| compound | symmetry | case | lab value | method | remark | vacuum work function [eV] |
|---|---|---|---|---|---|---|
| cubic cobalt monosilicide(301) surface | P213 | outer planes as cut: Si/Si/Si2/Co at depths of 0.0/0.1/0.3/0.6 Å | CoSi (P213): work function = 4.87 eV (polycrystal) | rev-vdW-DF2 | not checked against measurements | 4.87 |